Simulation summary

InAlNSb in R3m by PBE+D3(BJ) -> volume 21.5 Å³ per atom
Ru3Rh in P-6m2 by r²SCAN -> volume 13.5 Å³ per atom